V₂MoSe₆ (C2/m, #12)
functional: rVV10
GH: 18.87 GPa
E_Hill: 49.65 GPa
Voigt-Reuss-Hill Poisson ratio ν_VRH: 0.316

Ta4Mo3 (R-3m)
functional: EAM (force field)
GH: 86.91 GPa
E_Hill: 229.7 GPa
C11: 339.1 GPa
C12: 160.3 GPa
C13: 146.7 GPa
C33: 343.9 GPa

Cd4Zr3ScBi4 (I-42m)
functional: MACE-MPA-0 (machine-learned potential)
GH: 15.92 GPa
E_Hill: 43.01 GPa
frequency of the highest optical mode at Γ in the computed cell: 175.5 cm⁻¹
mixing energy relative to CdScBi and CdZrBi in the P4/nmm structure: 4.323 meV per atom
Voigt-Reuss-Hill Poisson ratio ν_VRH: 0.351
vL (polycrystal): 2.825 km s⁻¹

GaAl4P2As3 (I-4m2)
functional: PET-MAD-S 1.6 (machine-learned potential)
GH: 43.02 GPa
E_Hill: 107.5 GPa
C11: 137.7 GPa
C12: 24.72 GPa
C13: 52.43 GPa
C33: 110.7 GPa

HfZr2Ga2 (P4/mbm)
functional: PET-OMat-S (machine-learned potential)
GH: 70.89 GPa
E_Hill: 176.3 GPa
C11: 215.7 GPa
C12: 62.44 GPa
C13: 84.16 GPa
C33: 146.1 GPa

Mg₄W₃TeO₁₆ (C2, #5)
functional: PET-OMat-S+D3(BJ) (machine-learned potential)
GH: 74.27 GPa
E_Hill: 189.1 GPa
frequency of the highest optical mode at Γ in the computed cell: 881.4 cm⁻¹
mixing energy relative to MgWO₄ and MgTeO₄ in the P2/c structure: -1.827 meV per atom
Voigt-Reuss-Hill Poisson ratio ν_VRH: 0.273
vL (polycrystal): 6.104 km s⁻¹

Sr₂Zn₂InGa₅ (C2, #5)
functional: PET-OMat-S (machine-learned potential)
GH: 21.12 GPa
E_Hill: 54.26 GPa
frequency of the highest optical mode at Γ in the computed cell: 204.7 cm⁻¹
mixing energy relative to SrZnIn₃ and SrZnGa₃ in the I4mm structure: 6.969 meV per atom
Voigt-Reuss-Hill Poisson ratio ν_VRH: 0.285
vL (polycrystal): 3.501 km s⁻¹

Cd4Zn4Se7Te (P3m1)
functional: PET-OMat-S (machine-learned potential)
GH: 17.93 GPa
E_Hill: 47.63 GPa
C11: 67.88 GPa
C12: 34.28 GPa
C13: 30.99 GPa
C33: 90.42 GPa